{"formula": "InGaZnO4 quenched into the amorphous state at 270 K ps⁻¹", "case": "In atom (bonded to 4 O; to 6 O without the defect; 3.01 Å from the defect) at interstitial H (charge +1; as a hydroxyl; nearest metals Ga at 2.4 Å, Ga at 2.6 Å, In at 2.7 Å, In at 2.8 Å and Ga at 2.9 Å)", "xc": "HSE06 on r2SCAN geometries", "remark": "such values missed their lab check, which had only other elements; a learned potential made the glass", "indium-115 quadrupolar coupling C_Q [MHz]": 276}